Relaxed structures from a DFT study of these cases, among others:
- the reaction Zr(OCH3)3* + F* + CH3OH(g) → Zr(OCH3)4* + HF(g) at the added Zr atom (originally bonded to 6 F) on β-ZrF4(100) with one added ZrF4 unit
- the reaction Zr(OCH3)4* → Zr(OCH3)4(g) at the added Zr atom (originally bonded to 6 F) on β-ZrF4(100) with one added ZrF4 unit
- the reaction Zr* + 4 F* → ZrF4(g) at the added Zr atom (originally bonded to 6 F) on β-ZrF4(100) with one added ZrF4 unit
- the reaction Zr* + 4 F* + 4 CH3OH(g) → Zr(OCH3)4(g) + 4 HF(g) at the added Zr atom (originally bonded to 6 F) on β-ZrF4(100) with one added ZrF4 unit
- the etch reaction ZrF4(s) + 4 CH3OH(g) → Zr(OCH3)4(g) + 4 HF(g) of bulk ZrF4 (C2/c)
- the reaction Zr(OCH3)3* + F* + Si(CH3)3(OCH3)(g) → Zr(OCH3)4* + SiF(CH3)3(g) at the added Zr atom (originally bonded to 6 F) on β-ZrF4(100) with one added ZrF4 unit
- the reaction Zr* + 4 F* + 4 Si(CH3)3(OCH3)(g) → Zr(OCH3)4(g) + 4 SiF(CH3)3(g) at the added Zr atom (originally bonded to 6 F) on β-ZrF4(100) with one added ZrF4 unit
- the added Zr atom (originally bonded to 6 F) carrying 3 OCH3 (the surface has 3 F fewer) on β-ZrF4(100) with one added ZrF4 unit

They can include metastable forms and reference structures, such as a clean host or a free molecule. Learned potentials proposed many of the starting structures, and made any amorphous part.

A slab (C4F128H12O4Zr33), relaxed in r2SCAN+rVV10 with the first 54 atoms held:
181
Lattice="12.5928 0 0 3.1541 12.1914 0 0 0 35" pbc="T T F"
F 8.293 0.229 6.013
F 3.203 1.425 6
F 3.574 6.325 6.014
F 11.076 7.521 6
F 10.513 4.226 6.604
F 6.764 6.041 6.618
F 5.794 10.322 6.604
F 14.638 12.137 6.617
F 1.495 4.386 6.896
F 9.369 10.482 6.896
F 5.878 0.895 7.079
F 13.751 6.991 7.079
F 4.005 3.724 7.285
F 11.879 9.819 7.285
Zr 4.113 1.719 7.613
Zr 2.83 5.574 7.57
Zr 11.987 7.815 7.613
Zr 10.704 11.67 7.57
F 10.845 2.102 8.087
F 6.126 8.197 8.088
F 8.74 5.354 8.188
F 4.021 11.45 8.188
F 11.486 5.972 8.32
F 6.767 12.068 8.32
F 4.787 5.819 8.4
F 12.66 11.915 8.4
Zr 11.532 0.152 8.48
Zr 10.416 4.125 8.471
Zr 6.812 6.248 8.48
Zr 5.697 10.221 8.471
F 7.436 0.999 9.049
F 2.662 2.151 9
F 2.717 7.094 9.049
F 10.536 8.247 9.001
F 0.376 1.393 9.327
F 5.309 2.244 9.284
F 8.855 3.015 9.265
F 12.305 3.808 9.312
F 6.688 4.335 9.289
F 8.249 7.488 9.327
F 13.182 8.34 9.285
F 4.135 9.111 9.265
F 7.586 9.904 9.312
F 14.561 10.431 9.289
F 2.225 4.56 9.396
F 10.1 10.656 9.396
F 10.72 0.757 10.428
Zr 7.088 2.545 10.386
Zr 1.327 2.974 10.4
F 10.132 5.055 10.414
F 6.001 6.853 10.428
Zr 2.369 8.641 10.386
Zr 9.201 9.069 10.4
F 5.413 11.15 10.414
F 6.237 0.945 11.434
F 14.045 7.057 11.437
F 11.025 9.45 11.406
F 1.84 1.197 11.451
F 8.649 1.646 11.49
F 3.076 3.361 11.513
F 5.627 3.506 11.537
F 8.034 4.052 11.46
F 13.391 4.649 11.535
F 9.708 7.294 11.457
F 3.915 7.738 11.494
F 7.549 8.551 11.549
F 3.312 10.156 11.451
F 12.284 2.459 11.564
F 13.515 9.554 11.586
F 8.684 10.703 11.591
Zr 9.379 5.384 12.346
Zr 4.665 11.485 12.336
F 12.226 0.107 12.36
Zr 10.605 1.462 12.373
F 10.299 3.486 12.389
F 7.48 6.184 12.365
Zr 5.89 7.563 12.37
F 5.565 9.584 12.39
F 5.08 5.692 12.75
F 11.389 5.677 12.811
F 6.67 11.771 12.754
F 12.988 11.773 12.773
F 4.609 1.792 13.03
Zr 12.135 9.91 13.142
F 10.592 11.342 13.061
Zr 4.316 3.818 13.168
F 2.682 5.162 13.181
Zr 13.405 5.989 13.158
F 12.439 7.889 13.25
Zr 8.675 12.102 13.169
F 10.322 9.012 13.758
F 2.216 7.425 13.858
F 1.533 0.652 13.972
F 9.274 1.782 13.977
F 13.113 3.968 13.985
F 8.62 4.298 14.014
F 9.336 6.705 13.965
F 4.608 7.898 13.996
F 3.868 10.437 14.011
F 6.867 1.235 14.056
F 11.799 1.846 14.092
F 2.756 2.799 14.125
F 6.216 3.605 14.067
F 7.139 8.005 14.059
F 14.054 9.793 14.103
F 8.361 10.301 14.211
F 4.718 0.382 15.064
Zr 1.003 2.299 15.119
F 4.209 4.64 15.101
F 12.947 6.184 15.118
Zr 8.893 8.399 15.129
Zr 3.057 8.827 15.093
F 11.927 10.614 15.113
Zr 7.822 2.728 15.159
F 10.868 7.656 15.678
F 9.646 3.118 16.131
F 4.836 9.317 16.098
F 12.75 0.624 16.179
F 8.244 0.908 16.217
F 1.903 3.939 16.217
F 3.487 7.071 16.181
F 13.866 8.281 16.16
F 6.108 2.234 16.316
F 2.524 1.474 16.356
F 7.428 4.324 16.415
F 8.317 6.822 16.354
F 7.42 9.133 16.427
F 9.803 9.828 16.378
F 12.233 2.988 16.509
F 15.218 10.27 16.582
Zr 4.486 1.144 17.041
Zr 3.384 5.159 17.019
F 11.551 5.282 17.016
Zr 12.319 7.185 17.056
Zr 11.216 11.195 17.068
F 6.746 11.458 17.115
F 5.409 5.709 17.181
F 13.27 11.804 17.23
F 4.082 3.204 17.345
F 9.338 12.083 17.316
F 14.113 6.08 17.438
F 12.052 9.306 17.476
Zr 10.747 3.446 17.908
Zr 5.957 9.644 17.883
Zr 15.202 11.836 17.89
F 9.261 4.88 18.047
Zr 7.367 5.753 17.997
F 10.387 7.287 18.002
F 4.536 11.36 18.213
F 6.605 7.648 18.285
F 11.842 1.589 18.521
F 9.387 2.311 18.623
F 4.367 8.867 18.652
F 4.357 1.082 18.92
F 3.438 5.225 18.915
F 11.286 11.361 18.945
F 6.615 4.447 19.143
O 12.477 7.138 19.16
F 6.94 10.064 19.462
F 14.689 11.075 19.546
O 11.313 4.505 19.55
H 1.925 7.172 19.569
H 13.368 4.752 19.808
O 8.419 6.424 19.754
C 13.59 7.608 19.94
H 13.637 8.697 19.887
Zr 10.527 6.736 20.046
H 12.766 3.1 20.098
C 12.545 4.163 20.219
H 7.408 7.96 20.736
O 10.285 8.492 20.676
H 6.686 6.328 20.896
C 7.617 6.898 20.858
H 9.284 10.262 20.917
H 13.451 7.305 20.981
H 11.028 10.318 21.24
H 12.432 4.375 21.281
C 10.125 9.716 21.35
F 10.905 6.009 21.798
H 8.155 6.729 21.794
H 9.935 9.529 22.41

A slab (C4F128H12O4Zr33), relaxed in r2SCAN+rVV10 with the first 54 atoms held:
181
Lattice="12.5928 0 0 3.1541 12.1914 0 0 0 35" pbc="T T F"
F 8.293 0.229 6.013
F 3.203 1.425 6
F 3.574 6.325 6.014
F 11.076 7.521 6
F 10.513 4.226 6.604
F 6.764 6.041 6.618
F 5.794 10.322 6.604
F 14.638 12.137 6.617
F 1.495 4.386 6.896
F 9.369 10.482 6.896
F 5.878 0.895 7.079
F 13.751 6.991 7.079
F 4.005 3.724 7.285
F 11.879 9.819 7.285
Zr 4.113 1.719 7.613
Zr 2.83 5.574 7.57
Zr 11.987 7.815 7.613
Zr 10.704 11.67 7.57
F 10.845 2.102 8.087
F 6.126 8.197 8.088
F 8.74 5.354 8.188
F 4.021 11.45 8.188
F 11.486 5.972 8.32
F 6.767 12.068 8.32
F 4.787 5.819 8.4
F 12.66 11.915 8.4
Zr 11.532 0.152 8.48
Zr 10.416 4.125 8.471
Zr 6.812 6.248 8.48
Zr 5.697 10.221 8.471
F 7.436 0.999 9.049
F 2.662 2.151 9
F 2.717 7.094 9.049
F 10.536 8.247 9.001
F 0.376 1.393 9.327
F 5.309 2.244 9.284
F 8.855 3.015 9.265
F 12.305 3.808 9.312
F 6.688 4.335 9.289
F 8.249 7.488 9.327
F 13.182 8.34 9.285
F 4.135 9.111 9.265
F 7.586 9.904 9.312
F 14.561 10.431 9.289
F 2.225 4.56 9.396
F 10.1 10.656 9.396
F 10.72 0.757 10.428
Zr 7.088 2.545 10.386
Zr 1.327 2.974 10.4
F 10.132 5.055 10.414
F 6.001 6.853 10.428
Zr 2.369 8.641 10.386
Zr 9.201 9.069 10.4
F 5.413 11.15 10.414
F 6.233 0.944 11.43
F 1.838 1.196 11.449
F 14.048 7.062 11.45
F 11.025 9.45 11.407
F 8.648 1.646 11.489
F 3.078 3.355 11.51
F 5.631 3.504 11.544
F 8.035 4.054 11.458
F 13.386 4.653 11.533
F 9.709 7.294 11.455
F 3.916 7.738 11.493
F 3.312 10.154 11.452
F 12.282 2.46 11.562
F 7.551 8.551 11.551
F 13.511 9.556 11.581
F 8.686 10.704 11.588
Zr 9.379 5.385 12.344
Zr 4.666 11.485 12.337
F 12.227 0.106 12.356
Zr 10.606 1.463 12.372
F 10.298 3.488 12.39
F 7.48 6.185 12.362
Zr 5.891 7.562 12.37
F 5.567 9.583 12.392
F 5.08 5.692 12.748
F 11.386 5.68 12.811
F 6.672 11.773 12.751
F 12.991 11.772 12.772
F 4.609 1.795 13.033
Zr 12.139 9.91 13.14
F 10.593 11.344 13.063
Zr 4.312 3.819 13.17
F 2.679 5.159 13.16
Zr 13.401 5.982 13.166
Zr 8.678 12.105 13.166
F 12.444 7.888 13.259
F 10.328 9.014 13.758
F 2.214 7.395 13.89
F 1.533 0.652 13.97
F 6.869 1.249 14.046
F 9.274 1.786 13.974
F 13.115 3.968 13.981
F 8.615 4.306 14.014
F 9.333 6.71 13.961
F 4.602 7.89 13.995
F 3.873 10.434 14.013
F 11.801 1.846 14.085
F 2.752 2.801 14.125
F 6.208 3.62 14.086
F 7.136 8.001 14.065
F 14.066 9.778 14.092
F 8.358 10.296 14.199
F 4.731 0.38 15.063
Zr 1 2.297 15.124
F 4.184 4.654 15.096
F 12.919 6.165 15.136
Zr 8.897 8.405 15.125
Zr 3.062 8.82 15.094
F 11.943 10.623 15.104
Zr 7.827 2.734 15.158
F 10.874 7.647 15.67
F 9.644 3.122 16.125
F 4.848 9.312 16.09
F 12.749 0.628 16.171
F 8.247 0.916 16.208
F 1.896 3.939 16.227
F 3.502 7.077 16.214
F 13.87 8.272 16.157
F 2.531 1.469 16.346
F 6.111 2.245 16.316
F 8.335 6.818 16.359
F 7.44 9.139 16.431
F 9.819 9.843 16.354
F 12.213 3.014 16.479
F 7.471 4.315 16.457
F 15.228 10.264 16.569
Zr 4.492 1.149 17.036
Zr 3.377 5.157 17.027
F 11.498 5.314 17.105
Zr 12.317 7.194 17.056
Zr 11.227 11.205 17.061
F 6.764 11.46 17.108
F 5.421 5.63 17.171
F 13.277 11.804 17.219
F 4.075 3.2 17.344
F 9.347 12.093 17.31
F 14.092 6.089 17.454
F 12.069 9.322 17.453
Zr 10.748 3.425 17.916
Zr 5.951 9.664 17.87
Zr 15.208 11.824 17.891
Zr 7.371 5.776 17.997
F 10.342 7.443 17.983
F 9.272 4.892 18.185
F 6.492 7.636 18.193
F 4.56 11.397 18.192
F 11.835 1.56 18.486
F 9.376 2.296 18.623
F 4.35 8.942 18.677
F 4.366 1.085 18.916
F 3.457 5.235 18.917
F 11.289 11.366 18.938
F 6.655 4.538 19.238
O 12.399 7.157 19.166
F 6.993 10.019 19.432
F 11.544 4.163 19.503
F 14.703 11.046 19.538
H 14.379 7.653 19.585
O 8.357 6.658 19.704
C 13.568 7.052 19.999
Zr 10.411 7.171 20.041
H 13.883 6.011 20.063
H 7.094 8.004 20.674
O 10.21 8.927 20.688
C 7.536 7.021 20.834
H 6.759 6.266 20.973
H 13.323 7.431 20.993
H 9.166 10.652 21.037
H 10.904 10.716 21.403
C 10.009 10.095 21.451
O 10.798 6.077 21.559
H 8.153 7.042 21.737
H 12.231 4.721 22.128
H 10.556 4.161 22.255
C 11.213 5.024 22.386
H 9.801 9.826 22.49
H 11.186 5.342 23.431

A slab (C4F128H12O4Zr33), relaxed in r2SCAN+rVV10 with the first 54 atoms held:
181
Lattice="12.5928 0 0 3.1541 12.1914 0 0 0 35" pbc="T T F"
F 8.293 0.229 6.013
F 3.203 1.425 6
F 3.574 6.325 6.014
F 11.076 7.521 6
F 10.513 4.226 6.604
F 6.764 6.041 6.618
F 5.794 10.322 6.604
F 14.638 12.137 6.617
F 1.495 4.386 6.896
F 9.369 10.482 6.896
F 5.878 0.895 7.079
F 13.751 6.991 7.079
F 4.005 3.724 7.285
F 11.879 9.819 7.285
Zr 4.113 1.719 7.613
Zr 2.83 5.574 7.57
Zr 11.987 7.815 7.613
Zr 10.704 11.67 7.57
F 10.845 2.102 8.087
F 6.126 8.197 8.088
F 8.74 5.354 8.188
F 4.021 11.45 8.188
F 11.486 5.972 8.32
F 6.767 12.068 8.32
F 4.787 5.819 8.4
F 12.66 11.915 8.4
Zr 11.532 0.152 8.48
Zr 10.416 4.125 8.471
Zr 6.812 6.248 8.48
Zr 5.697 10.221 8.471
F 7.436 0.999 9.049
F 2.662 2.151 9
F 2.717 7.094 9.049
F 10.536 8.247 9.001
F 0.376 1.393 9.327
F 5.309 2.244 9.284
F 8.855 3.015 9.265
F 12.305 3.808 9.312
F 6.688 4.335 9.289
F 8.249 7.488 9.327
F 13.182 8.34 9.285
F 4.135 9.111 9.265
F 7.586 9.904 9.312
F 14.561 10.431 9.289
F 2.225 4.56 9.396
F 10.1 10.656 9.396
F 10.72 0.757 10.428
Zr 7.088 2.545 10.386
Zr 1.327 2.974 10.4
F 10.132 5.055 10.414
F 6.001 6.853 10.428
Zr 2.369 8.641 10.386
Zr 9.201 9.069 10.4
F 5.413 11.15 10.414
F 6.236 0.945 11.433
F 14.046 7.058 11.438
F 11.025 9.45 11.407
F 1.84 1.196 11.451
F 8.649 1.646 11.49
F 3.076 3.36 11.513
F 5.627 3.506 11.537
F 8.033 4.052 11.459
F 13.391 4.649 11.535
F 9.708 7.294 11.457
F 3.915 7.739 11.494
F 7.549 8.551 11.549
F 3.312 10.156 11.45
F 12.284 2.459 11.564
F 13.514 9.554 11.586
F 8.685 10.703 11.591
Zr 9.379 5.384 12.346
Zr 4.665 11.485 12.335
F 12.226 0.107 12.36
Zr 10.605 1.462 12.373
F 10.299 3.486 12.389
F 7.48 6.184 12.365
Zr 5.89 7.563 12.37
F 5.565 9.584 12.39
F 5.08 5.693 12.751
F 11.389 5.677 12.811
F 6.67 11.771 12.754
F 12.988 11.773 12.773
F 4.609 1.793 13.03
Zr 12.135 9.91 13.142
F 10.593 11.342 13.063
Zr 4.315 3.818 13.168
F 2.681 5.162 13.179
Zr 13.405 5.989 13.159
Zr 8.675 12.102 13.168
F 12.439 7.889 13.251
F 10.324 9.012 13.76
F 2.216 7.422 13.861
F 1.534 0.652 13.972
F 9.275 1.782 13.977
F 13.113 3.968 13.985
F 8.62 4.299 14.013
F 9.336 6.705 13.965
F 4.607 7.898 13.996
F 3.868 10.438 14.011
F 6.867 1.236 14.054
F 11.8 1.846 14.092
F 2.756 2.799 14.126
F 6.214 3.606 14.068
F 7.139 8.004 14.06
F 14.055 9.792 14.103
F 8.361 10.3 14.21
F 4.719 0.381 15.064
Zr 1.003 2.299 15.119
F 4.208 4.643 15.101
F 12.946 6.183 15.12
Zr 8.893 8.399 15.13
Zr 3.057 8.827 15.094
F 11.929 10.613 15.114
Zr 7.823 2.728 15.158
F 10.867 7.654 15.681
F 9.647 3.121 16.128
F 4.837 9.318 16.097
F 12.752 0.624 16.179
F 8.245 0.908 16.215
F 1.902 3.939 16.218
F 3.488 7.073 16.183
F 13.866 8.282 16.161
F 6.11 2.234 16.316
F 2.524 1.474 16.356
F 7.429 4.323 16.414
F 8.316 6.822 16.354
F 7.421 9.133 16.428
F 9.805 9.829 16.377
F 12.233 2.987 16.509
F 15.219 10.27 16.582
Zr 4.487 1.145 17.04
Zr 3.384 5.16 17.018
F 11.551 5.282 17.021
Zr 12.319 7.185 17.058
Zr 11.217 11.196 17.067
F 6.748 11.458 17.118
F 5.408 5.709 17.181
F 13.272 11.805 17.227
F 4.083 3.204 17.341
F 9.34 12.084 17.313
F 14.114 6.082 17.441
F 12.052 9.306 17.48
Zr 10.745 3.444 17.907
Zr 5.957 9.645 17.884
Zr 15.202 11.835 17.89
F 9.261 4.88 18.049
Zr 7.367 5.752 17.997
F 10.386 7.289 18.005
F 4.537 11.36 18.213
F 6.605 7.648 18.284
F 11.841 1.588 18.521
F 9.383 2.307 18.616
F 4.366 8.867 18.65
F 4.36 1.087 18.919
F 3.438 5.218 18.915
F 11.29 11.368 18.943
F 6.615 4.443 19.139
O 12.473 7.133 19.163
F 6.938 10.061 19.464
F 14.689 11.07 19.542
O 11.31 4.496 19.554
H 1.902 7.02 19.652
H 13.366 4.724 19.823
O 8.416 6.422 19.755
H 13.748 8.639 19.814
C 13.598 7.565 19.949
Zr 10.524 6.731 20.048
H 12.744 3.083 20.128
C 12.534 4.149 20.236
H 7.395 7.956 20.731
O 10.278 8.482 20.688
H 6.679 6.321 20.891
C 7.608 6.894 20.855
H 13.394 7.366 21.003
H 9.207 10.198 21.008
H 10.967 10.349 21.178
H 12.415 4.374 21.294
C 10.111 9.702 21.369
F 10.886 5.998 21.801
H 8.143 6.73 21.794
H 10.023 9.514 22.442

A slab (C4F128H12O4Zr33), relaxed in r2SCAN+rVV10 with the first 54 atoms held:
181
Lattice="12.5928 0 0 3.1541 12.1914 0 0 0 35" pbc="T T F"
F 8.293 0.229 6.013
F 3.203 1.425 6
F 3.574 6.325 6.014
F 11.076 7.521 6
F 10.513 4.226 6.604
F 6.764 6.041 6.618
F 5.794 10.322 6.604
F 14.638 12.137 6.617
F 1.495 4.386 6.896
F 9.369 10.482 6.896
F 5.878 0.895 7.079
F 13.751 6.991 7.079
F 4.005 3.724 7.285
F 11.879 9.819 7.285
Zr 4.113 1.719 7.613
Zr 2.83 5.574 7.57
Zr 11.987 7.815 7.613
Zr 10.704 11.67 7.57
F 10.845 2.102 8.087
F 6.126 8.197 8.088
F 8.74 5.354 8.188
F 4.021 11.45 8.188
F 11.486 5.972 8.32
F 6.767 12.068 8.32
F 4.787 5.819 8.4
F 12.66 11.915 8.4
Zr 11.532 0.152 8.48
Zr 10.416 4.125 8.471
Zr 6.812 6.248 8.48
Zr 5.697 10.221 8.471
F 7.436 0.999 9.049
F 2.662 2.151 9
F 2.717 7.094 9.049
F 10.536 8.247 9.001
F 0.376 1.393 9.327
F 5.309 2.244 9.284
F 8.855 3.015 9.265
F 12.305 3.808 9.312
F 6.688 4.335 9.289
F 8.249 7.488 9.327
F 13.182 8.34 9.285
F 4.135 9.111 9.265
F 7.586 9.904 9.312
F 14.561 10.431 9.289
F 2.225 4.56 9.396
F 10.1 10.656 9.396
F 10.72 0.757 10.428
Zr 7.088 2.545 10.386
Zr 1.327 2.974 10.4
F 10.132 5.055 10.414
F 6.001 6.853 10.428
Zr 2.369 8.641 10.386
Zr 9.201 9.069 10.4
F 5.413 11.15 10.414
F 6.234 0.948 11.433
F 14.051 7.063 11.449
F 11.023 9.448 11.411
F 3.314 10.155 11.447
F 1.838 1.201 11.456
F 8.649 1.643 11.491
F 3.091 3.361 11.493
F 5.633 3.51 11.537
F 8.036 4.05 11.464
F 13.394 4.648 11.536
F 9.707 7.295 11.455
F 3.918 7.742 11.494
F 12.278 2.462 11.56
F 7.55 8.552 11.552
F 13.516 9.56 11.588
F 8.686 10.704 11.586
Zr 9.38 5.388 12.347
Zr 4.664 11.481 12.336
F 12.228 0.108 12.351
Zr 10.604 1.464 12.369
F 10.296 3.488 12.395
F 7.48 6.184 12.365
Zr 5.892 7.564 12.375
F 5.571 9.587 12.401
F 6.674 11.783 12.742
F 5.082 5.694 12.753
F 11.388 5.681 12.799
F 12.995 11.775 12.783
F 4.626 1.801 13.046
Zr 12.138 9.912 13.145
F 10.596 11.345 13.055
Zr 4.312 3.82 13.154
F 2.68 5.163 13.164
Zr 13.398 5.987 13.17
F 12.44 7.89 13.248
Zr 8.678 12.099 13.168
F 10.338 9.02 13.777
F 2.211 7.403 13.893
F 1.531 0.626 13.976
F 9.274 1.791 13.981
F 13.1 3.977 13.982
F 8.625 4.313 14.026
F 9.342 6.715 13.962
F 4.599 7.892 13.997
F 3.852 10.424 14.005
F 6.874 1.237 14.059
F 11.801 1.844 14.081
F 2.726 2.789 14.062
F 6.229 3.626 14.072
F 7.137 7.995 14.07
F 14.047 9.774 14.118
F 8.357 10.292 14.194
F 4.734 0.371 15.061
Zr 1.009 2.294 15.098
F 4.184 4.603 15.085
F 12.913 6.19 15.126
Zr 8.899 8.405 15.14
Zr 3.054 8.818 15.107
F 11.94 10.646 15.109
Zr 7.819 2.738 15.152
F 10.851 7.664 15.712
F 9.684 3.136 16.111
F 4.841 9.317 16.084
F 12.745 0.647 16.173
F 8.252 0.949 16.234
F 1.912 3.917 16.19
F 3.516 7.064 16.205
F 13.885 8.27 16.204
F 2.542 1.466 16.314
F 6.087 2.27 16.299
F 8.34 6.809 16.367
F 7.446 9.136 16.436
F 9.817 9.861 16.361
F 12.243 3.023 16.471
F 7.536 4.284 16.5
F 15.234 10.282 16.584
Zr 4.491 1.149 17.035
Zr 3.378 5.144 17.012
F 11.44 5.303 17.003
F 5.428 5.565 17.107
Zr 12.308 7.187 17.098
Zr 11.229 11.213 17.063
F 6.763 11.457 17.09
F 13.283 11.821 17.221
F 9.354 12.111 17.301
F 4.05 3.187 17.38
F 14.093 6.041 17.415
F 12.061 9.324 17.489
Zr 10.757 3.434 17.854
Zr 5.937 9.682 17.866
Zr 15.215 11.847 17.893
Zr 7.332 5.801 17.992
F 10.381 7.386 18.057
F 6.36 7.622 18.097
F 4.57 11.453 18.189
F 9.305 4.943 18.281
F 11.824 1.612 18.482
F 9.381 2.361 18.625
F 4.316 9.023 18.694
F 4.358 1.056 18.912
F 3.503 5.287 18.895
F 11.295 11.414 18.936
F 6.657 4.531 19.227
O 12.429 6.972 19.159
F 11.542 4.374 19.406
F 7.02 9.977 19.401
O 8.273 6.747 19.615
H 14.414 7.408 19.628
F 14.706 11.127 19.561
Zr 10.394 6.485 19.99
C 13.577 6.819 20.005
H 13.876 5.773 20.056
H 6.413 7.102 20.492
H 11.91 9.547 20.612
C 7.474 7.163 20.742
H 13.316 7.182 21.003
H 7.72 8.193 20.991
O 10.588 8.03 21.068
H 10.288 10.062 21.106
C 11.078 9.332 21.289
H 10.232 3.174 21.439
H 8.551 3.739 21.366
O 9.986 5.217 21.375
H 7.683 6.503 21.585
C 9.541 3.951 21.782
H 11.417 9.421 22.324
H 9.485 3.91 22.872

A slab (C4F128H12O4Zr33), relaxed in r2SCAN+rVV10 with the first 54 atoms held:
181
Lattice="12.5928 0 0 3.1541 12.1914 0 0 0 35" pbc="T T F"
F 8.293 0.229 6.013
F 3.203 1.425 6
F 3.574 6.325 6.014
F 11.076 7.521 6
F 10.513 4.226 6.604
F 6.764 6.041 6.618
F 5.794 10.322 6.604
F 14.638 12.137 6.617
F 1.495 4.386 6.896
F 9.369 10.482 6.896
F 5.878 0.895 7.079
F 13.751 6.991 7.079
F 4.005 3.724 7.285
F 11.879 9.819 7.285
Zr 4.113 1.719 7.613
Zr 2.83 5.574 7.57
Zr 11.987 7.815 7.613
Zr 10.704 11.67 7.57
F 10.845 2.102 8.087
F 6.126 8.197 8.088
F 8.74 5.354 8.188
F 4.021 11.45 8.188
F 11.486 5.972 8.32
F 6.767 12.068 8.32
F 4.787 5.819 8.4
F 12.66 11.915 8.4
Zr 11.532 0.152 8.48
Zr 10.416 4.125 8.471
Zr 6.812 6.248 8.48
Zr 5.697 10.221 8.471
F 7.436 0.999 9.049
F 2.662 2.151 9
F 2.717 7.094 9.049
F 10.536 8.247 9.001
F 0.376 1.393 9.327
F 5.309 2.244 9.284
F 8.855 3.015 9.265
F 12.305 3.808 9.312
F 6.688 4.335 9.289
F 8.249 7.488 9.327
F 13.182 8.34 9.285
F 4.135 9.111 9.265
F 7.586 9.904 9.312
F 14.561 10.431 9.289
F 2.225 4.56 9.396
F 10.1 10.656 9.396
F 10.72 0.757 10.428
Zr 7.088 2.545 10.386
Zr 1.327 2.974 10.4
F 10.132 5.055 10.414
F 6.001 6.853 10.428
Zr 2.369 8.641 10.386
Zr 9.201 9.069 10.4
F 5.413 11.15 10.414
F 9.72 7.294 11.444
F 6.213 0.955 11.466
F 1.833 1.193 11.455
F 8.644 1.645 11.479
F 3.102 3.323 11.472
F 8.026 4.062 11.455
F 13.39 4.641 11.548
F 14.088 7.066 11.475
F 3.919 7.736 11.488
F 10.969 9.448 11.49
F 13.472 9.588 11.513
F 3.299 10.154 11.463
F 12.284 2.457 11.571
F 5.622 3.459 11.562
F 7.575 8.551 11.557
F 8.691 10.739 11.564
Zr 9.388 5.395 12.329
F 5.577 9.573 12.334
Zr 4.666 11.491 12.348
F 12.21 0.098 12.38
Zr 10.609 1.469 12.378
F 10.297 3.495 12.383
F 7.503 6.207 12.374
Zr 5.885 7.558 12.365
F 5.096 5.677 12.744
F 11.395 5.691 12.764
F 6.672 11.768 12.808
F 12.967 11.784 12.774
F 2.696 5.179 13.07
Zr 12.195 9.899 13.143
F 4.589 1.779 13.19
Zr 4.275 3.807 13.162
Zr 13.401 5.967 13.187
F 12.508 7.877 13.182
F 10.579 11.275 13.185
Zr 8.69 12.089 13.181
F 9.267 1.816 13.949
F 1.48 0.649 13.991
F 6.879 1.272 14.012
F 2.618 2.85 14.035
F 8.613 4.364 13.999
F 9.411 6.746 13.961
F 4.574 7.876 13.977
F 10.541 8.913 14.001
F 14.159 9.712 13.962
F 3.984 10.398 13.997
F 11.796 1.87 14.11
F 6.203 3.672 14.07
F 13.084 4.077 14.08
F 2.177 7.268 14.084
F 7.102 8.019 14.054
F 8.381 10.157 14.062
Zr 7.81 2.799 15.124
F 4.125 4.616 15.08
Zr 8.884 8.395 15.107
Zr 3.11 8.844 15.125
F 12.09 10.592 15.114
F 4.869 0.173 15.156
Zr 0.95 2.29 15.212
F 12.651 6.279 15.151
F 9.63 3.176 16.048
F 8.012 6.8 16.101
F 8.235 0.989 16.183
F 2.68 1.479 16.192
F 6.052 2.253 16.238
F 13.853 8.384 16.151
F 4.925 9.213 16.154
F 9.834 9.999 16.203
F 1.92 3.876 16.292
F 3.524 7.108 16.292
F 10.518 7.568 16.269
F 2.783 10.481 16.271
F 0.286 0.713 16.376
F 12.157 3.152 16.491
F 7.451 4.274 16.498
F 7.553 9.202 16.513
Zr 3.402 5.142 17.037
Zr 11.242 11.294 16.953
Zr 4.512 1.171 17.053
F 5.423 5.527 17.112
Zr 12.418 7.212 17.055
F 13.247 11.662 17.088
F 6.621 11.512 17.253
F 4.09 3.191 17.435
F 14.122 6.072 17.357
F 9.393 12.152 17.399
F 11.58 5.435 17.519
F 11.934 9.309 17.56
Zr 10.584 3.433 17.946
Zr 7.355 5.908 17.939
Zr 6.087 9.633 17.883
F 11.184 1.462 18.123
F 9.225 5.033 18.127
Zr 15.167 11.703 18.072
F 5.958 7.649 18.189
F 14.432 9.689 18.396
F 4.298 10.304 18.437
F 8.968 2.56 18.569
F 8.382 7.379 18.672
F 4.472 1.09 18.936
F 3.462 5.321 18.915
O 12.714 7.556 19.048
O 11.372 11.288 18.952
F 0.753 0.474 19.056
F 6.769 5.024 19.503
F 7.008 9.928 19.508
H 7.606 0.964 19.638
F 11.428 3.74 19.629
H 12.819 5.575 19.682
Zr 12.814 9.67 19.778
O 14.019 11.56 19.808
H 9.597 11.82 19.896
C 10.648 12.104 19.901
C 13.103 6.564 20.032
H 14.179 6.619 20.187
H 10.013 1.129 20.513
C 10.774 0.4 20.796
H 9.833 7.815 20.837
O 11.255 9.296 20.805
H 11.736 0.905 20.885
H 11.061 11.929 20.894
H 12.582 6.787 20.962
H 9.214 9.464 20.994
F 14.007 9.155 21.178
C 10.032 8.796 21.277
H 13.675 12.137 21.758
H 10.064 8.705 22.365
